{"formula": "tetragonal Co₂O(PO₄)", "sg": "I4₁/amd, no. 141", "xc": "r2SCAN", "ΔEf [eV/atom]": -1.75}
{"formula": "tetragonal Li₃RhZn₂", "sg": "P4/mmm, no. 123", "case": "NM calculation", "xc": "r2SCAN", "ΔEf [eV/atom]": -0.24}
{"formula": "orthorhombic CoFeF₇", "sg": "Imma, no. 74", "xc": "r2SCAN+U", "ΔEf [eV/atom]": -2.10}
{"formula": "LaAgCdAs2", "sg": "P3m1", "xc": "r2SCAN+rVV10", "ΔEf [eV/atom]": -0.83}
{"formula": "monoclinic ScRe₂O₆", "sg": "P2₁/c, no. 14", "xc": "r2SCAN", "ΔEf [eV/atom]": -2.28}
{"formula": "monoclinic AgAl₃Te₅", "sg": "P2₁, no. 4", "xc": "r2SCAN", "ΔEf [eV/atom]": -0.50}
{"formula": "orthorhombic K₂NaGaP₂", "sg": "Ibam, no. 72", "xc": "r2SCAN", "ΔEf [eV/atom]": -0.60}
{"formula": "tetragonal Ba₂LuWO₆", "sg": "I4/mmm, no. 139", "xc": "r2SCAN+U", "ΔEf [eV/atom]": -3.17}
{"formula": "monoclinic Al₂B₂P₂O₁₁", "sg": "C2, no. 5", "xc": "r2SCAN", "ΔEf [eV/atom]": -2.72}
{"formula": "rhombohedral KLiPbCl₆", "sg": "R3, no. 146", "xc": "r2SCAN+rVV10", "ΔEf [eV/atom]": -1.45}
{"formula": "rhombohedral Na₂CuBe₃P₃", "sg": "R3m, no. 160", "xc": "PBEsol", "ΔEf [eV/atom]": -0.34}
{"formula": "tetragonal PtCd₄", "sg": "I4/m, no. 87", "xc": "r2SCAN", "ΔEf [eV/atom]": -0.19}
{"formula": "InMo6S8", "sg": "R-3", "xc": "r2SCAN", "ΔEf [eV/atom]": -0.77}
{"formula": "Bi2AlO4Br", "sg": "P4/nbm", "xc": "r2SCAN+rVV10", "ΔEf [eV/atom]": -1.88}
{"formula": "MgAu2Ga", "sg": "P63/mmc", "xc": "PBE", "ΔEf [eV/atom]": -0.43}
{"formula": "Cu2SiP2", "sg": "I-42d", "xc": "HSEsol", "ΔEf [eV/atom]": -0.19}
{"formula": "orthorhombic TaNiGa", "sg": "Cmcm, no. 63", "xc": "r2SCAN+rVV10", "ΔEf [eV/atom]": -0.40}
{"formula": "monoclinic CuSbF₅", "sg": "P2₁, no. 4", "xc": "r2SCAN", "ΔEf [eV/atom]": -2.18}
{"formula": "YFeO3", "sg": "R3c", "xc": "r2SCAN", "ΔEf [eV/atom]": -2.76}
{"formula": "BaTlGeH", "sg": "P3m1", "xc": "HSE06", "ΔEf [eV/atom]": -0.35}
{"formula": "orthorhombic Ba₃ThSe₇", "sg": "Imm2, no. 44", "xc": "r2SCAN", "ΔEf [eV/atom]": -1.92}
{"formula": "tetragonal SrCa₂BiN", "sg": "P4/mmm, no. 123", "xc": "r2SCAN", "ΔEf [eV/atom]": -1.15}
{"formula": "monoclinic NaV₂O₄", "sg": "C2/m, no. 12", "xc": "r2SCAN", "ΔEf [eV/atom]": -2.52}
{"formula": "trigonal Ti₄Ta₅C₈Cl₂", "sg": "P3m1, no. 156", "xc": "r2SCAN+rVV10", "ΔEf [eV/atom]": -1.05}